| Compound | Space group | Functional | Remark | ΔEf [eV per atom] | measured |
|---|---|---|---|---|---|
| Sc4Ag2CuAl | R-3m, rhombohedral | PBEsol | - | -0.3 | - |
| ScBi3O6 | P21/c | r²SCAN+rVV10 | - | -1.9 | - |
| FeRuCo8Cu6 | Fmmm, orthorhombic | PBEsol | - | 0.2 | - |
| HfSnS4 | Imma, orthorhombic | WC | - | -1.0 | - |
| NaAg2TlSe2 | P-3m1, trigonal | SevenNet-0 (machine-learned potential) | - | -0.4 | - |
| IrPdPtAgO6 | R3, rhombohedral | MS1 | - | -0.3 | - |
| Sn2Ge3Se4Te | Cm, monoclinic | PBEsol | - | -0.3 | - |
| TiVMoCo | P4mm, tetragonal | MACE-MPA-0 (machine-learned potential) | - | -0.2 | - |
| HfPdAgAl | F-43m, cubic | r²SCAN | - | -0.5 | - |
| In3P2As | Pm, monoclinic | PET-OMat-S (machine-learned potential) | - | -0.2 | - |
| Co4PdAl5 | P4/mmm, tetragonal | HSE06 | doubtful: it includes the strain energy of another functional's geometry | -0.6 | - |
| Ta4Ga2C | Pbam, orthorhombic | PBEsol | - | -0.4 | - |
| TiTa2W4 | C2/m, monoclinic | r²SCAN | - | 0.0 | - |
| TaW7 | Pm-3, cubic | PBEsol | - | 0.1 | - |
| Ag2SnGeSi2P6 | P1, triclinic | optPBE-vdW | - | 0.0 | - |
| ferroelectric LiTaO3 | - | LDA | - | -3.2 | formation enthalpy = -1419.2 kJ/mol (hexagonal, 298 K) |